Simulation summary

clean Ir(111), surface Ir atom (bonded to H and 9 Ir; 0.1 Å above the adsorbate-free surface's top heavy atom) beside the adsorbed product of the step H2O → OH* + H* (H2O dissociates at a bond to H), adsorbed at an areal density of 0.98/nm² by PBEsol ΔSCF on r2SCAN+rVV10 geometries (remark: the product may have lower forms) -> Ir 4f7/2 core-electron binding energy (CEBE) from EF on a scale anchored to one measured line 60.53 eV, Ir 4f7/2 core-level shift with respect to the substrate line -0.28 eV